With ωB97X-D3(BJ), we obtain for the gas-phase insertion ReCl5 + SiF2 → Re(SiClF2)Cl4 a reacting Re-Cl bond length in reactant 1 of 2.29 angstrom, a Re–Cl Mayer bond order in the first reactant (reacting bond) of 1.04 and an atomic charge of Re in the first reactant from Hirshfeld population analysis of 0.46 e.